Zr2InN in P63/mmc, +0.5% uniaxial strain along [0001] / r²SCAN / theoretical band gap: 0.00 eV
wurtzite cadmium selenide in #186, [0001]–[11$\bar{2}$0] shear strain: +4.5% / PBEsol / energy relative to the unstrained cell: 2.285 meV/atom / shear stress: 0.579 GPa
FeSbP in #31 / rSCAN / density of states within about 0.2 eV of the Fermi level: 0.200 states/eV per atom
CsS$_3$Br in #160 / PBEsol / mean electron effective mass: 1.66 electron masses
Fe$_2$P (diiron phosphide) in #140 / SCAN+rVV10 / formation energy: -0.19 eV per atom [observed: Fe2P (P-62m): formation enthalpy -160.2 kJ/mol (298 K)]
Ba$_4$Mg$_3$Al in #123 / r2SCAN+SOC / volume: 40.2 Å³ per atom
ErZrCo$_2$ in #225, (110) in-plane biaxial strain of +3%, no out-of-plane cell relaxation / r²SCAN / density of states within about 0.2 eV of the Fermi level: 0.440 states/eV per atom / mean Fermi velocity: 5.163 10⁵ m/s / spin polarisation near the Fermi level: 34.96 % / largest spin moment on one atom: 2.672 μB
HfTaMn$_2$ in #141 / r²SCAN / density of states within about 0.4 eV of the Fermi level: 0.725 states/eV per atom / spin polarisation near the Fermi level: -44.61 % / largest spin moment on one atom: 0.470 μB